Calculations on a nanosheet of MoTaS₃Se (No. 8) (1-layer-thick film) with r²SCAN (remark: doubtful) yield a work function of 5.90 eV.
With HSE12s, we obtain for the (11-20) surface of FePt2Au (R-3m) (5.5 Å film) a work function of 4.87 eV.
Calculations on a (101̄0) slab of RuTi₄ (No. 166) (5.1-Å-thick slab) with HSE06 yield a work function of 3.35 eV.
With r²SCAN+D3(BJ), we obtain for neutral V_Sb (site 3 of 3) in a sheet of BiSbSeTe₂ (30-site supercell) (remark: doubtful: the cell, or its vacuum, may be too small for this result) a work function of 5.32 eV.
Calculations on a (101) slab of AuPt₄ (No. 87) (10.0-Å-thick slab) with HSE06 yield a work function of 5.19 eV.
With N12, we obtain for the (100) surface of Rb2CuTaS4 (Fddd) (6.9 Å film) a work function of 3.54 eV.
With HSE06, we obtain for the (100) surface of Hf2RuGe2 (P4/mbm) (12.8 Å film) a work function of 4.14 eV.
Calculations on the (110) surface of Fe2IrAl3 (P4/mmm) (8.2 Å film) with r²SCAN (remark: doubtful) yield a work function of 4.50 eV.
With r²SCAN+SOC, we obtain for a (0001)-cut slab of Hf₂Se (thickness ~12 Å, Ti replacing the outermost Hf atoms) a work function of 3.71 eV.
Calculations on a nanosheet of ordered MoSe₀.₅Te₁.₅ with HSE12 (remark: doubtful) yield a work function of 4.35 eV.
Calculations on a nanosheet of Pd₂FeO₆ with MS-B86bl (remark: doubtful) yield a work function of 7.21 eV.
Calculations on the (001) surface of Ti4O5 (I4/m) (4.1 Å film) with r²SCAN yield a work function of 2.26 eV.
With MS-PBEl, we obtain for a (101) slab of PdMg₂ (No. 140) (10.5-Å-thick slab) a work function of 3.77 eV.
Calculations on a (112̄0) slab of AlGaBa (No. 187) (17.7-Å-thick slab) with SCAN+rVV10 yield a work function of 3.21 eV.
Calculations on a neutral Sn-on-Cu antisite in a sheet of Cu2SnBr6 (36-atom cell) with r²SCAN+D3(BJ) (remark: doubtful) yield a work function of 5.34 eV.
With r²SCAN, we obtain for the (11-20) surface of Cu7Al (R-3m) (3.9 Å film) a work function of 4.50 eV.
Calculations on a (101) slab of Fe₄RuZr₅ (No. 123) (12.4-Å-thick slab) with r²SCAN (remark: doubtful) yield a work function of 3.67 eV.
With r²SCAN, we obtain for a (110) slab of In₂AuBa₈ (No. 12) (11.2-Å-thick slab) a work function of 2.38 eV.
Calculations on a (112̄0)-cut slab of Ga₂Ir₂ScMg (thickness ~9 Å, In replacing the outermost Ga atoms) with vdW-DF-cx yield a work function of 3.96 eV.
With HISS, we obtain for a (100) slab of SnRhY₂ (No. 11) (11.6-Å-thick slab) a work function of 3.91 eV.
Calculations on a (112̄0) slab of NbTaHf (No. 156) (7.0-Å-thick slab) with HSE06 yield a work function of 4.72 eV.
Calculations on Sb substituting for Se (site 2 of 2) in a sheet of Mo2SSe2Te (1 in 12) with HSE06 (remark: doubtful) yield a work function of 4.89 eV.
Calculations on a (101̄0) slab of InMg₅ (No. 155) (4.7-Å-thick slab) with PBEsol yield a work function of 3.73 eV.
With HSE06, we obtain for a (100) slab of Co₂Ge (No. 62) (4.9-Å-thick slab) (remark: doubtful) a work function of 4.30 eV.
With r²SCAN, we obtain for a (001)-cut slab of Sn₂Cu (ca. 12 Å thick) a work function of 4.55 eV.
Calculations on the (110) surface of Heusler YCu2In (Fm-3m) (9.2 Å film) with r²SCAN+SOC (remark: doubtful: the cells may differ in a second way, such as a distortion that only some of them made, so their differences needn't come from the stated change) yield a work function of 3.85 eV.
Calculations on the (110) surface of Zr2NbAg (P4/mmm) (4.8 Å film) with r²SCAN+D3(BJ) yield a work function of 3.87 eV.
Calculations on a (001) slab of Mn₄CaGe₆ (No. 121) (4.4-Å-thick slab) with HSEsol (remark: doubtful) yield a work function of 4.42 eV.
With PBEsol, we obtain for a (100)-cut slab of Cu₂AgMg (~10 Å thick ({110} of the parent tetragonal lattice), outermost Ag replaced by In) a work function of 3.97 eV.
Calculations on a (110) slab of Cu₂Au (No. 139) (4.3-Å-thick slab) with PBEsol yield a work function of 5.08 eV.
With r²SCAN, we obtain for a (001) slab of CrWB (No. 62) (10.6-Å-thick slab) a work function of 4.50 eV.
With r²SCAN, we obtain for a (101̄0) slab of GaSc₃O (No. 194) (10.5-Å-thick slab) a work function of 3.97 eV.